Simulation summary

Cd2Hg3Zn2Te7 [Cm], neutral Te vacancy (site 2 of 7), 42-atom cell by HSE06 → theoretical E$_{gap}$ (HOMO-LUMO) 0.366 eV
Ga3AlN2P2 [P1], neutral N vacancy (site 3 of 4), 32-atom cell by r²SCAN+D4 → theoretical E$_{gap}$ (HOMO-LUMO) 0.000 eV
orthorhombic CaSn$_{2}$S$_{5}$ (calcium tin sulfide) [Pmmn, no. 59], V$_\text{Ca}^{×}$, supercell of 32 atoms by optB86b-vdW → theoretical E$_{gap}$ (HOMO-LUMO) 0.171 eV
trigonal MnFeSi (manganese iron silicide) [P3m1, no. 156], Mn$_\text{Fe}^{×}$ (next to 2 Mn and 6 Si), supercell of 36 atoms by SCAN (remark: not the ground state; doubtful) → theoretical E$_{gap}$ (HOMO-LUMO) 0.000 eV
Zr2PdS4 [I41/amd], neutral Zr-on-Pd antisite, 28-atom cell by HSE06 (remark: doubtful: the moment doesn't fit the electron count, so bands are partly filled on this k-mesh) → theoretical E$_{gap}$ (HOMO-LUMO) 0.000 eV, net spin magnetization integrated over the cell 0.500 μ_B, largest on-site spin moment 0.209 μ_B
orthorhombic Ag$_{2}$GeS$_{2}$Te [Imm2, no. 44] by PBEsol → theoretical E$_{gap}$ (HOMO-LUMO) 0.000 eV
ZB indium(III) arsenide by vdW-DF3-opt2 → theoretical E$_{gap}$ (HOMO-LUMO) 0.000 eV
tetragonal GeHgSb$_{2}$ [I$\bar{4}$2d, no. 122], B$_\text{Ge}$, with 12.5% boron by r2SCAN → theoretical E$_{gap}$ (HOMO-LUMO) 0.000 eV
ordered NiSe$_{1.5}$S$_{0.5}$, V$_\text{S}^{×}$ in a sheet, supercell of 36 atoms by HISS → theoretical E$_{gap}$ (HOMO-LUMO) 0.104 eV
trigonal AtCsMnO$_{6}$ [P312, no. 149] by HSE06 → theoretical E$_{gap}$ (HOMO-LUMO) 2.068 eV, largest on-site spin moment 2.912 μ_B
tetragonal NpB$_{6}$ (neptunium hexaboride) [P4/mmm, no. 123] by BEEF-vdW → theoretical E$_{gap}$ (HOMO-LUMO) 0.000 eV
rhombohedral As$_{4}$In$_{7}$P$_{2}$Sb [R3m, no. 160], V$_\text{P}^{×}$ (site 1 of 2), supercell of 42 atoms by PBEsol (remark: doubtful: it relaxed to a cell whose proportions differ from the given one's by over 8%) → theoretical E$_{gap}$ (HOMO-LUMO) 0.000 eV
orthorhombic BaCu$_{3}$O$_{4}$ (barium copper oxide) [Cmmm, no. 65], Co$_\text{Cu}$ (site 2 of 2), 1-in-12 replacement by r²SCAN+rVV10 → theoretical E$_{gap}$ (HOMO-LUMO) 0.142 eV
Cu6MnWSe8 [P-4m2], As substituting for Se (next to 3 Cu and 1 Mn), 1 in 16 by r²SCAN+rVV10 → theoretical E$_{gap}$ (HOMO-LUMO) 0.000 eV
orthorhombic AsGa$_{3}$InSb$_{3}$ [Pmm2, no. 25], V$_\text{Sb}^{×}$ (site 2 of 3), supercell of 32 atoms by HSE06 → theoretical E$_{gap}$ (HOMO-LUMO) 0.000 eV
wurtzite InN [P63mc], Sb substituting for N, 1 in 18 by HSE06 → theoretical E$_{gap}$ (HOMO-LUMO) 0.064 eV